When HfCl4 adsorbed on amino-functionalized HfO2(001) (monoclinic phase, μ-NH2 coverage 3.8/nm², μ-OH coverage 3.8/nm²) (surface cell area 1.06 nm²) is calculated with r²SCAN+rVV10 (remark: the slab has a lower form), the adsorption-induced dipole moment per cell, positive if its positive end points away from the surface is -0.89 e Å, the vibrational zero-point term in the adsorption energy is 0.03 eV and the ΔS_ads (harmonic, 250 °C, 1 bar) is -182 J/(mol K).
When bis(ethylcyclopentadienyl)manganese adsorbed on amorphous Si3N4 with 4.3 NH2 and 4.3 NH per 100 Å² of surface (surface cell area 1.16 nm²) is calculated with r²SCAN+rVV10 (remark: crowded by its periodic images; includes a change of spin, on which the methods differ by about 1 eV; one patch of a glass that a learned potential made; the slab has a lower form), the adsorption-induced dipole moment per cell, positive if its positive end points away from the surface is 0.00 e Å, the vibrational zero-point term in the adsorption energy is 0.10 eV and the ΔS_ads (harmonic, 250 °C, 1 bar) is -251 J/(mol K).